When Zn3Cu2Pt (space group P4/mmm) (using the PtAu2Zn3 cell parameters) is calculated with HSE06 hybrid DFT, the calculated electronic band gap is 0.0 eV.
We ran HISS on ScBaAs (space group P4/nmm) and found that its calculated electronic band gap is 0.0 eV.
When AlCu2 (space group Fm-3m) (using the Au2Al cell parameters) is calculated with HSE06 hybrid DFT, the calculated electronic band gap is 0.0 eV.
When AuBa2O2Cl (space group R-3m) (+2% (11-20) biaxial strain, out-of-plane dimension fixed) is calculated with N12, the calculated electronic band gap is 2.6 eV.
We ran LAK on palladinite (PdO) (uniaxially strained by +3% along [001]) and found that its calculated electronic band gap is 0.0 eV. As measured, unstrained PdO (P42/mmc) has a band gap of 1.0 eV.
When InRb2CsBr3Cl (space group Pm) (+1.6% (001) biaxial strain, out-of-plane dimension fixed) is calculated with TASK, the calculated electronic band gap is 5.1 eV.
We ran HSE06+D3 on HP1-SiS2 and found that its calculated electronic band gap is 4.3 eV.
We ran evGW0@r²SCAN on ordered Cd0.5Mg0.5S0.5Se0.5 (space group P-4m2) and found that its calculated electronic band gap is 3.2 eV.
We ran HSE06 hybrid DFT on MoHgO4 (space group C2/c) and found that its calculated electronic band gap is 3.6 eV.
When RhZrAs (space group F-43m) is calculated with MS2, the calculated electronic band gap is 1.3 eV.
We ran r2SCAN meta-GGA on R-Nb2O5 (uniaxially strained by -3% along [001]) and found that its calculated electronic band gap is 2.4 eV. Measurements on unstrained Nb2O5 (phase not stated) find a band gap of 3.4 eV (approximate).
When L12 Rh3Ta (+6.75% [110]/[001] shear strain) is calculated with HSE06 hybrid DFT, the calculated electronic band gap is 0.0 eV.
When NiCaGe (space group P4/nmm) is calculated with TM, the calculated electronic band gap is 0.0 eV.
When La2CN2O2 (space group P-3m1) is calculated with B3LYP, the calculated electronic band gap is 5.4 eV.
When ordered Cd0.4Zn0.6S0.8Se0.2 (space group I-4m2) is calculated with PBE0, the calculated electronic band gap is 2.9 eV.
When GaAgSeTe (space group I212121) (using the AgInSeTe cell parameters) is calculated with r²SCANh, the calculated electronic band gap is 1.0 eV.
When MoCl3 (space group R-3c) is calculated with HSE06 hybrid DFT (remark: not the ground state; doubtful: two programs disagree under PBEsol), the calculated electronic band gap is 2.4 eV.
We ran evGW@r²SCAN on SiC (space group Pnnm) and found that its calculated electronic band gap is 1.1 eV. When SiC (hexagonal, P63mc) is measured, the band gap is 3.26 eV.
When ordered Cd0.25Zn0.75S0.75Te0.25 (space group P3m1) (uniaxially strained by -1.5% along [1-100]) is calculated with DD-r²SCANH, the calculated electronic band gap is 1.5 eV.
We ran HSE06 hybrid DFT on ordered Sc0.25Al0.75N (space group Amm2) (10 GPa) and found that its calculated electronic band gap is 4.1 eV.
When Nb2HfC3 (space group P-3m1) is calculated with AM05, the calculated electronic band gap is 0.0 eV.
We ran DFT-LDA on AgNi2Ta (space group P4/mmm) (using the VNi2Ag cell parameters) and found that its calculated electronic band gap is 0.0 eV.
We ran N12-SX on NaTlTe2 (space group R-3m) and found that its calculated electronic band gap is 0.0 eV.
When ordered Cd0.4Zn0.6S0.4Se0.6 (space group R3m) (+1% (11-20) biaxial strain) is calculated with HSE06 hybrid DFT, the calculated electronic band gap is 1.6 eV.